Simulation summary

SnCs2Br2Cl2I2 (space group Fmmm) by r2SCAN+D3(BJ)-ATM+SOC -> alloy formation enthalpy from the I4/mmm parent compounds Cs2SnBr4I2 and Cs2SnCl4I2 3.390 meV/atom
SnCs2BrCl3I2 (space group Fmm2) by HSE06 hybrid DFT (remark: doubtful: it includes the strain energy of another functional's geometry) -> alloy formation enthalpy from the I4/mmm parent compounds Cs2SnBr4I2 and Cs2SnCl4I2 0.746 meV/atom